Simulation summary

According to ωB97X-D3(BJ), the gas-phase silylation Ir(MeCp)(chd) + SiH4 → Ir(SiH3)(chd) + MeCpH (MeCpH: 1-methylcyclopentadiene, chd: 1,3-cyclohexadiene) has a Ir-Si distance (new bond in the first product) of 2.38 Å, a Ir-Si Mayer bond order (new bond in the first product) of 0.99, a Hirshfeld charge on the Ir in the first product of 0.13 e, a H-C distance (new bond in the second product) of 1.11 Å and a H-C Mayer bond order (new bond in the second product) of 0.92.
According to r²SCAN-D4//ωB97X-D3(BJ), the CClBr + H channel of gas-phase CHClBr dissociation (remark: not checked against measurements) has a bond dissociation energy at 0 K of 3.79 eV.
According to PBEsol on HSE06 geometries, the O–vacancy complex (O(N)–Va(Si)) in Si2N2O (Cmc2_1, orthorhombic) (charge 0, spin 1/2, about C1 symmetry, nucleus: Si with 1 O at 1.61 Å and 3 N at 1.69 to 1.79 Å, 2.51 Å from the atom with the most spin) (remark: the isotropic part lacks core polarization) has an isotropic ²⁹Si hyperfine coupling a of -12.6 MHz and an axial ²⁹Si hyperfine coupling b (A∥ = a + 2b) of -1.56 MHz.
At the G0W0 from r²SCAN + r²SCAN+rVV10 relaxation energies level, Ta on the Ge site (Ta(Ge)) in cristobalite-like GeSe2 (I-42d, tetragonal) (remark: spin-orbit coupling matters here, and is left out; less sure for a partly filled d or f shell; a charge may not be stable; not converged with the cell's size; not checked against measurements) shows a transition level above valence band (-1/-2) of 2.04 eV.
At the rev-vdW-DF2 level, Ru(PF3)* decomposition to Ru* + PF3* on Ru(0001) in the presence of 9.8 preadsorbed O per nm² (surface cell area 1.02 nm²) (remark: this method missed its lab check on clean surfaces' barriers; the barrier may be too high, as the path starts above the reactants' lowest state; the saddle has no imaginary mode on a rigid slab) shows an activation barrier from the adsorbed reactant of 1.21 eV.
At the LAK + defect scattering theory level, off-center Cl on Al's site in ScAl (Pm-3m) (remark: not checked against measurements) shows a residual resistivity in the dilute limit of 21.2 μΩ cm per at.%.
At the CCSD(T)//ωB97X-D3(BJ) level, dissociative ionization of gas-phase RuClBr2 by electron impact to give RuBr2⁺ + Cl + 2e⁻ (remark: not checked against measurements; a ground state's spin is unsure) shows a thermochemical threshold energy at 0 K of 11.81 eV.
According to DFT-PBEsol, a freestanding NW (wire axis ∥ [10-10], D = 0.93 nm) of Co (P6_3/mmc, hexagonal) (28 atoms/cell) (remark: this method missed its lab check on elements' work functions) has a work function of 4.47 eV.
At the r²SCAN+rVV10 level, a 5-layer stack of WS2 in AbA BcB AbA BcB CbC stacking (sites lettered from the bottom, anions in capitals) (remark: not checked against measurements) shows an interlayer binding energy (per interface) of 22.42 meV/Å², an electrostatic potential step (vacuum above minus below) of -54.1 mV and an out-of-plane 2D polarization (positive upward) of -0.479 pC/m.
At the TASK level, CsCl-type LiPb (remark: not checked against measurements; the lattice has imaginary phonons at 295 K in one or more functionals) shows a ballistic conductance per area (across the (001) plane) of 0.793 ×10¹⁵ S/m², a ballistic conductance per area (across the (110) plane) of 0.917 ×10¹⁵ S/m², a ballistic conductance per area (across the (111) plane) of 1.01 ×10¹⁵ S/m² and a ballistic conductance per area (mean over all planes) of 0.909 ×10¹⁵ S/m².
At the r²SCAN+rVV10 level, a pseudomorphic Fe overlayer on Re(0001) (1 atomic layer) shows a work function of 4.63 eV, a shortest distance from the first layer to substrate Re of 2.52 Å, a Bader charge per atom of the first layer of 0.11 e, a magnitude of the top layer's Hirshfeld spin moment per atom of 2.94 μB and a top layer's d-band centre relative to the Fermi level of -1.22 eV.
At the ωB97M-V without VV10//ωB97X-D3(BJ) level, gaseous Ga(SH)3 (name: tris(sulfanyl)gallium) shows a dipole moment of 0.03 D.
According to TASK, interstitial C near the interface of SiO2 on 4H-SiC(11-20) (2.2 Å into the amorphous SiO2 from interface 1, bonded to 1 O + 1 Si at charge +2, bonded to 1 O + 2 Si at charge -2) (remark: one site in one model; includes a wider rearrangement of the stack; the same calculation in HSE06 missed its lab check) has a transition level above valence band of 4H-SiC (+1/0) of 0.14 eV.
According to optB88-vdW//r²SCAN+rVV10, the reaction [C5H7O2]* + Mo(PhEt)2 → [C5H7O2]Mo(PhEt)* + PhEt (Mo(PhEt)2 = bis(ethylbenzene)molybdenum) at a full inhibitor layer of acetylacetone (enol) (bound by Hacac + NH2* → C5H7O2* + NH3; 3.4 per nm²), less one molecule per cell, on amorphous Si3N4 with 4.3 NH2 and 4.3 NH per nm² (1.16 nm² cell) (remark: not checked against measurements; its edge-sharing tetrahedra may be unusually reactive; one patch of a glass that a learned potential made; the slab has a lower form) has a reaction energy (from the separated reactants to the separated products) of 0.07 eV.
According to PBE0-D3(BJ) on r²SCAN+rVV10 geometries, one Ne atom in a-TiO2 (remark: not checked against measurements; a learned potential made the glass) has a solution energy at the lowest site (from the free gas, negative if bound, median over 5 cells) of 0.31 eV.
According to DFT-r2SCAN, Ti-substituted Pca2₁ HfO2, 6.25% of cation sites (ε = -3% (biaxial), (111) film, Hf30Ti2O64 SQS supercell, uniform P reversal, oxygen moving across the cation planes via a Pbcm structure) (remark: not checked against measurements) has a switching barrier of 133.6 meV per formula unit, an energy of the reversed state relative to the start, with the dopants left in place of -5.9 meV per formula unit and a spontaneous polarization (half the charge switched along c) of 67.7 μC/cm².
According to harmonic transition-state theory on optB88-vdW//rev-vdW-DF2, the reaction cyclo[CH2CH2CH2CH2CH2]* → cyclo[CH2CH2CH2CH2CH]* + H* on Si-terminated TiSi(210) (axes b < c < a) (remark: the same calculation in rev-vdW-DF2 missed its lab check on barriers) has a log10 of the forward rate constant in s⁻¹ (200 °C) of 1.9, a log10 of the forward rate constant in s⁻¹ (300 °C) of 3.5, a log10 of the forward rate constant in s⁻¹ (400 °C) of 4.7, a log10 of the backward rate constant in s⁻¹ (300 °C, per site at unit coverages) of 7.9 and a log10 of the reaction probability per collision from the gas (300 °C) of -7.1.
According to RPBE//r²SCAN+rVV10, the removal of one surface atom as IrCl(g) on Ir(111), with a quarter layer of O in fcc hollows (2×2), after adsorbing 7.9 Cl per nm² (1.02 nm² surface cell) (remark: not checked against measurements; an upper bound) has a removal energy (at the easiest site found, with any ligands taken from the surface) of 3.72 eV.
At the PBEsol on r²SCAN+rVV10 geometries level, RP-phase Sr2TiO4 with 4 Ca_Sr per 4 f.u. (lowest arrangement found, stress-free, space group P-421m, the ideal Ruddlesden-Popper cell's axes a ≤ b) (remark: not checked against measurements) shows a mean Born effective charge of Ca along a of 2.31 e, a mean Born effective charge of Ca along b of 2.31 e, a mean Born effective charge of Ca along c of 2.66 e, a mean Born effective charge of Sr along a of 2.39 e, a mean Born effective charge of Sr along b of 2.39 e and a mean Born effective charge of Sr along c of 2.71 e.
At the rev-vdW-DF2 level, the reaction of surface-bound MoNCl with one hydrogen adatom that leaves MoN and HCl adsorbed on the Mo/N-terminated (001) face of beta-phase Mo2N (remark: this method missed its lab check; probably too high; only an estimate, as no saddle converged) shows an activation barrier from the separately adsorbed reactants of 4.14 eV.
According to ωB97M-V//ωB97X-D3(BJ), the unimolecular decomposition TaCl4(OH)⁻ → Cl + TaCl3(OH)⁻ in vacuum (remark: not checked against measurements; far from the other functionals; spin-contaminated) has a dissociation energy at 0 K of 4.53 eV.
At the DFT-r2SCAN level, C on Ti's site in tetragonal BaTiO3 (P4mm) (remark: the perfect host is probably unstable at 0 K) shows a unpaired electrons (charge +3) of 1, a unpaired electrons (charge +2) of 0.0 and a unpaired electrons (charge 0) of 0.0.
According to rev-vdW-DF2 with HSE06 band edges, a Mo interstitial (Mo(i)) in cubic BAs (F-43m, cubic) (atoms exchanged with reservoirs of the pure elements) (remark: a lower state may be missing; not checked against measurements) has a formation energy with Fermi level in mid gap of 5.21 eV and a most stable charge with Fermi level in mid gap of 0.00 e.
According to DFT-r2SCAN, the vacancy–H complex (Va(O)–H(i)) in monoclinic ZrO2 (charge +1, on the O site with 3 Zr at 2.05 to 2.16 Å, atom: O with 4 Zr at 2.14 to 2.33 Å, 2.4 Å from the defect) (remark: the H fills the vacancy) has a Bader charge of O (ground state) of -1.36 e and a change in the Bader charge of O (from the perfect crystal) of 0.00 e.
According to rev-vdW-DF2 on r²SCAN+rVV10 geometries, one Ti atom on defect-free freestanding single-layer 1T-HfS2 (remark: not checked against measurements; assumes that the spin changes freely) has a barrier to pass through the sheet from where it lands of 2.83 eV.
At the r²SCAN+rVV10 level, Gd-substituted polar orthorhombic ZrO2 with Gd on 6.25% of cation sites and 1.56% of the O sites vacant to compensate it ((111) film, +1% epitaxial strain, one Zr30Gd2O63 SQS supercell) shows a mean Bader charge of Gd of 2.22 e, a mean Bader charge of Zr of 2.69 e and a mean Bader charge of O of -1.35 e.
According to rev-vdW-DF2, an adlayer of cod on Rh(111) (1.57 nm² cell, cod: 1,5-cyclooctadiene) (remark: not checked against measurements; a forced packing, past saturation) has a mean adsorption energy per adsorbate (negative if bound) (3.8 per nm²) of -1.14 eV and a mean adsorption energy per adsorbate (negative if bound) (4.5 per nm²) of -0.11 eV.
At the LAK on r²SCAN geometries level, an O atom (bonded to 2 Ga and 1 Zn; to 1 Ga and 3 Zn without the defect; 2.66 Å from the defect) at interstitial H (charge -1; as H on metal; nearest metals Ga at 1.6 Å, Zn at 1.7 Å, In at 2.9 Å, Zn at 3.0 Å and Zn at 3.5 Å) in amorphous InGaZnO4 (remark: such values missed their lab check; a learned potential made the glass; usually not the lowest form at this charge; includes a lasting rearrangement of the glass) shows a quadrupole coupling C_Q of ¹⁷O of 5.22 MHz.
According to scalar-relativistic r²SCAN, an isolated pair of neutral Mo and Bi atoms (lowest electronic state found, spin-unrestricted) has an expectation value of S² (1.5 Å apart) of 3.77, an expectation value of S² (1.6 Å apart) of 3.77, an expectation value of S² (1.8 Å apart) of 3.83, an expectation value of S² (2 Å apart) of 3.95, an expectation value of S² (2.2 Å apart) of 4.24 and an expectation value of S² (2.4 Å apart) of 4.70.
According to ωB97M-V//ωB97X-D3(BJ), the reaction ZnCl(OH)(g) + e⁻ → ZnCl⁺(g) + OH⁻(g) + e⁻ (remark: not checked against measurements) has a thermochemical threshold energy at 0 K of 11.29 eV.
At the RPBE at r²SCAN's lattice level, the Al–C complex (Al(Si)–C(Si)) in Si-I (charge -1, C3v symmetry, local vibrational mode: the highest of 2, 2-fold degenerate) shows a harmonic wavenumber (64-site cell, one k-point) of 625 cm-1.
At the ωB97M-V//ωB97X-D3(BJ) level, the gas-phase dissociation GaCl2(OSiH3)⁺ → GaCl2 + SiH3O⁺ (rearranged) (remark: not checked against measurements) shows a dissociation energy at 0 K of 0.14 eV.